DFT results

Formula & System & Method & Remark & Thermodynamic threshold (T = 0 K) [eV] \\
\hline
gas-phase dissociative electron attachment e⁻ + ZnEt(OSiMe3) → ZnEt⁻ + OSiMe3 & - & ωB97M-V//ωB97X-D3(BJ) & not checked against measurements & 3.76 \\
loss of Cl⁻ from SiCl$_{3}$(OCH$_{2}$CF$_{3}$) on gas-phase electron attachment to leave neutral SiCl$_{2}$(OCH$_{2}$CF$_{3}$) & - & ωB97M-V//ωB97X-D3(BJ) & not checked against measurements & 1.27 \\
gas-phase EI fragmentation PO(OH) + e⁻ → [P(OH)]⁺ + O + 2e⁻ & - & r2SCAN-D4//ωB97X-D3(BJ) & not checked against measurements & 15.56 \\
gas-phase ion-pair formation e⁻ + Li(Me-amd) → Li⁺ + Me-amd⁻ + e⁻ & Me-amd: N,N'-dimethylacetamidinato & ωB97M-V//ωB97X-D3(BJ) & not checked against measurements & 7.47 \\
gas-phase electron-impact dissociative ionization RhF$_{2}$Cl + e⁻ → F⁺ + RhFCl + 2e⁻ & - & ωB97M-V//ωB97X-D3(BJ) & not checked against measurements & 20.17 \\
reaction TaOF(g) + e⁻ → TaO⁻(g) + F(g) & - & ωB97M-V//ωB97X-D3(BJ) & not checked against measurements; spin-contaminated & 5.11 \\
gas-phase dissociative electron attachment e⁻ + Si(OMe)3(OCH2CF3) → Si(OMe)3 + OCH2CF3⁻ & - & ωB97M-V//ωB97X-D3(BJ) & not checked against measurements & 3.02 \\
gas-phase dissociative ionization e⁻ + GeMeCl → GeCl⁺ + CH3 + 2 e⁻ & - & r2SCAN-D4//ωB97X-D3(BJ) & not checked against measurements & 10.00 \\
gas-phase dissociative electron attachment e⁻ + SnMe2(OH) → SnMe(OH) + CH3⁻ & - & r2SCAN-D4//ωB97X-D3(BJ) & not checked against measurements & 1.33 \\
the gas-phase ion-pair formation e⁻ + SiMe3(iPr) → SiMe2(iPr)⁺ + CH3⁻ + e⁻ & - & B2GP-PLYP-D3(BJ)//ωB97X-D3(BJ) & not checked against measurements & 9.95 \\
dissociative electron attachment to gas-phase Cr(CO)$_{6}$ producing Cr(CO)$_{5}$⁻ and CO & - & r2SCAN-D4//ωB97X-D3(BJ) & not checked against measurements & -0.49 \\
gas-phase dissociative ionization e⁻ + AlF3(OMe2) → AlF3⁺ + Me2O + 2 e⁻ & - & r2SCAN-D4//ωB97X-D3(BJ) & not checked against measurements & 15.30 \\
gas-phase dissociative ionization e⁻ + Ru(EtCp)(dmpd) → Ru(dmpd)⁺ + EtCp + 2 e⁻ & dmpd: 2,4-dimethylpentadienyl & ωB97M-V//ωB97X-D3(BJ) & not checked against measurements & 10.98 \\
electron ionization of gaseous Rh(SiH$_{3}$)(CO)$_{2}$ with neutral loss of Rh(CO)$_{2}$ to leave SiH$_{3}$⁺ and 2 free electrons & - & ωB97M-V//ωB97X-D3(BJ) & not checked against measurements & 10.89 \\
gas-phase dissociative ionization e⁻ + MgH(NHMe) → MgH⁺ + NHMe + 2 e⁻ & - & CCSD(T)//ωB97X-D3(BJ) & not checked against measurements & 10.20 \\
gas-phase dissociative electron attachment e⁻ + Si(OMe)3(OtBu) → Si(OMe)2(OtBu)⁻ + OCH3 & - & B2GP-PLYP-D3(BJ)//ωB97X-D3(BJ) & not checked against measurements & 4.06 \\
the gas-phase dissociative ionization e⁻ + AsHEt → AsH⁺ + C2H5 + 2 e⁻ & - & r2SCAN-D4//ωB97X-D3(BJ) & not checked against measurements & 12.03 \\
the gas-phase dissociative ionization e⁻ + SiH2(NsBu2) → SiH2⁺ + NsBu2 + 2 e⁻ & - & B2GP-PLYP-D3(BJ)//ωB97X-D3(BJ) & not checked against measurements & 11.86 \\
the gas-phase ion-pair formation e⁻ + GaMe2(nPr) → GaMe2⁺ + nPr⁻ + e⁻ & - & B2GP-PLYP-D3(BJ)//ωB97X-D3(BJ) & not checked against measurements & 9.04 \\
gas-phase dissociative ionization e⁻ + HfF(NMe2)2 → HfF(NMe2) + NMe2⁺ + 2 e⁻ & - & ωB97M-V//ωB97X-D3(BJ) & not checked against measurements; a ground state's spin is unsure; the ion is taken intact, though it has a lower isomer & 12.54 \\
gas-phase dissociative ionization e⁻ + Ru(CO)4(CNMe) → Ru(CO)3(CNMe) + CO⁺ + 2 e⁻ & CNMe: methyl isocyanide & r2SCAN-D4//ωB97X-D3(BJ) & not checked against measurements & 15.33 \\
gas-phase electron-impact dissociative ionization ZrHF$_{2}$ + e⁻ → H⁺ + ZrF$_{2}$ + 2e⁻ & - & r2SCAN-D4//ωB97X-D3(BJ) & not checked against measurements; a ground state's spin is unsure & 16.72 \\
the gas-phase dissociative electron attachment e⁻ + SnH3Et → SnH2Et + H⁻ & - & r2SCAN-D4//ωB97X-D3(BJ) & not checked against measurements & 2.42 \\
gas-phase electron-impact dissociative ionization SnH$_{2}$Br + e⁻ → Br⁺ + SnH$_{2}$ + 2e⁻ & - & r2SCAN-D4//ωB97X-D3(BJ) & not checked against measurements & 14.36 \\